Simulation summary

Task: estimate the mBJ result for Bi at the Si position in andalusite (Al₂SiO₅) (1-in-4 replacement).
Answer: total spin moment per cell 1 μ_B and largest local magnetic moment (spin contribution) 0.227 μ_B

Q: What does SCAN+rVV10 give for the neutral N vacancy (next to 1 Ge, 2 Y and 1 Zn) in YZnGeN₃ in Cc (36-atom supercell)?
A: The total spin moment per cell is 1 μ_B and the largest local magnetic moment (spin contribution) is 0.108 μ_B.

Q: What does hybrid DFT (HSE06) give for the neutral O self-interstitial in Ni₅O₈ in R-3m (26-atom supercell)?
A: The total spin moment per cell is 8 μ_B and the largest local magnetic moment (spin contribution) is 1.758 μ_B.

Q: What does r²SCAN+D3(BJ)-ATM give for C substituting for O (site 3 of 4) in YInO3 in P63cm (1 in 18)?
A: The total spin moment per cell is 2 μ_B and the largest local magnetic moment (spin contribution) is 1.190 μ_B.

Task: estimate the DFT-PBEsol result for Pt at the Cu position in wurtzite-stannite MgCu₂SiS₄ (6.25% Pt substitution).
Answer: total spin moment per cell 1 μ_B and largest local magnetic moment (spin contribution) 0.266 μ_B

Task: estimate the r²SCAN+rVV10 result for Al substituting for V in CaV2O5 in Pmmn (1 in 8).
Answer: total spin moment per cell 0.000 μ_B and largest local magnetic moment (spin contribution) 0.764 μ_B

Q: What does DFT (r2SCAN) give for the neutral Zn vacancy (site 2 of 7) in MgZn₇S₇Se in P3m1 (48-atom supercell) (remark: doubtful: the moment doesn't fit the electron count, so bands are partly filled on this k-mesh)?
A: The total spin moment per cell is 0.953 μ_B and the largest local magnetic moment (spin contribution) is 0.213 μ_B.

Task: estimate the DFT (r2SCAN) result for P at the O position (5-fold site) in Sr₂ZrO₄ in Pbam (1-in-16 replacement).
Answer: total spin moment per cell 1 μ_B and largest local magnetic moment (spin contribution) 0.552 μ_B

Q: What does hybrid DFT (HSE06) give for Pd at the In position in Ba₂InReO₆ in Fm-3m (1-in-4 replacement)?
A: The total spin moment per cell is 5 μ_B and the largest local magnetic moment (spin contribution) is 1.147 μ_B.

Q: What does DFT-PBEsol give for the neutral Ga vacancy (site 3 of 6) in InGa₆As₆Sb in Cm (42-atom supercell) (remark: doubtful)?
A: The total spin moment per cell is 0.278 μ_B and the largest local magnetic moment (spin contribution) is 0.041 μ_B.

Q: What does r²SCAN+rVV10 give for Re substituting for Sb (next to 6 Se) in Sb2Se2Te in R3m (1 in 14)?
A: The total spin moment per cell is 2 μ_B and the largest local magnetic moment (spin contribution) is 1.280 μ_B.

Task: estimate the AM05 result for I at the Po position in FrYPo₂ in P6₃/mmc (25% I substitution) (remark: doubtful).
Answer: total spin moment per cell 0.445 μ_B and largest local magnetic moment (spin contribution) 0.188 μ_B

Q: What does DFT-PBEsol give for Al at the Pb position in TiPdPb in F-43m (1-in-8 replacement) (remark: doubtful)?
A: The total spin moment per cell is 0.358 μ_B and the largest local magnetic moment (spin contribution) is 0.048 μ_B.

Q: What does WC give for Bi substituting for Sr in rock-salt SrO in Fm-3m (1 in 16) (remark: doubtful: the moment doesn't fit the electron count, so bands are partly filled on this k-mesh)?
A: The total spin moment per cell is 0.775 μ_B and the largest local magnetic moment (spin contribution) is 0.054 μ_B.

Task: estimate the TM result for a neutral Ga-on-As antisite defect (site 2 of 2) in Ga₃Al₃P₄As₂ in Cm (36-atom supercell) (remark: doubtful: the moment doesn't fit the electron count, so bands are partly filled on this k-mesh).
Answer: total spin moment per cell 0.882 μ_B and largest local magnetic moment (spin contribution) 0.161 μ_B

Task: estimate the DFT (LDA) result for Bi at the Ge position in orthorhombic perovskite zinc metagermanate (1-in-8 replacement) (remark: doubtful: the moment doesn't fit the electron count, so bands are partly filled on this k-mesh).
Answer: total spin moment per cell 0.825 μ_B and largest local magnetic moment (spin contribution) 0.151 μ_B

Q: What does r²SCAN+D3(BJ) give for a neutral Li-on-Ca antisite defect (8-fold site) in Li₄Ca₃Si₂N₆ in C2/m (30-atom supercell) (remark: doubtful: the moment doesn't fit the electron count, so bands are partly filled on this k-mesh)?
A: The total spin moment per cell is 0.669 μ_B and the largest local magnetic moment (spin contribution) is 0.050 μ_B.

Q: What does DD-RSH-CAM give for the neutral Cd vacancy (site 1 of 2) in Cd₃ZnS₄ in Amm2 (32-atom supercell)?
A: The total spin moment per cell is 2 μ_B and the largest local magnetic moment (spin contribution) is 0.359 μ_B.

Q: What does r²SCAN+rVV10 give for Cr substituting for Ta (site 1 of 2) in SrTa4O11 in P6322 (1 in 8)?
A: The total spin moment per cell is 1 μ_B and the largest local magnetic moment (spin contribution) is 1.048 μ_B.

Q: What does DD-r²SCANH give for the neutral Pb self-interstitial in BaPbOsO₆ in P312 (27-atom supercell)?
A: The total spin moment per cell is 2 μ_B and the largest local magnetic moment (spin contribution) is 0.526 μ_B.

Q: What does DFT (r2SCAN) give for Fe at the Nb position in layered lithium niobite (1-in-8 replacement)?
A: The total spin moment per cell is 3 μ_B and the largest local magnetic moment (spin contribution) is 3.278 μ_B.

Task: estimate the r²SCAN+D4 result for a neutral interstitial O atom in Mg₂AgF₅ in Cmcm (48-atom supercell).
Answer: total spin moment per cell 2 μ_B and largest local magnetic moment (spin contribution) 1.163 μ_B

Q: What does DFT-PBEsol give for Pb substituting for Y in YVO4 in Cmcm (1 in 6)?
A: The total spin moment per cell is 1 μ_B and the largest local magnetic moment (spin contribution) is 0.178 μ_B.

Task: estimate the DFT-PBEsol result for a neutral Mn interstitial in K3MnH5 in I4/mcm (36-atom cell) (remark: not the ground state).
Answer: total spin moment per cell 21 μ_B and largest local magnetic moment (spin contribution) 3.392 μ_B

Q: What does ωB97X give for Sb at the Se position (next to 3 Pt) in Sn₃PtS₆Se₂ in P3m1 (1-in-6 replacement) (remark: doubtful: the run may have ended in a false, metastable or unconverged electronic or spin state)?
A: The total spin moment per cell is 0.500 μ_B and the largest local magnetic moment (spin contribution) is 0.079 μ_B.

Task: estimate the DFT (LDA) result for Pt at the Al position in WAlO₄ in C2/m (1-in-8 replacement) (remark: doubtful).
Answer: total spin moment per cell 0.320 μ_B and largest local magnetic moment (spin contribution) 0.085 μ_B

Task: estimate the r²SCAN0 result for Al substituting for Zn (site 1 of 3) in Mg3Zn3S4Se2 in Cm (11.1% Al) (remark: doubtful).
Answer: total spin moment per cell 1 μ_B

Q: What does r²SCAN+rVV10 give for the neutral Ra vacancy in NaRaIrH₆ in F-43m (36-atom supercell)?
A: The total spin moment per cell is 2 μ_B and the largest local magnetic moment (spin contribution) is 0.202 μ_B.

Q: What does r²SCAN+D3(BJ)-ATM give for vanadium at the Si position (site 1 of 3) in GeSi₅C₅Sn in P3 (1-in-15 replacement)?
A: The total spin moment per cell is 1 μ_B and the largest local magnetic moment (spin contribution) is 0.861 μ_B.

Task: estimate the M05-2X result for Fe at the Sn position in Sn₂Si₃C₂Ge₃ in C2 (1-in-6 replacement).
Answer: total spin moment per cell 2 μ_B and largest local magnetic moment (spin contribution) 3.263 μ_B

Task: estimate the DFT (r2SCAN) result for Fe at the Si position in low cristobalite (silica) (6.25% Fe substitution).
Answer: total spin moment per cell 4 μ_B and largest local magnetic moment (spin contribution) 3.099 μ_B

Task: estimate the DFT (r2SCAN) result for a neutral interstitial He atom in KH₄MnO₂Cl₃ in P-1 (44-atom supercell).
Answer: total spin moment per cell 20 μ_B and largest local magnetic moment (spin contribution) 4.402 μ_B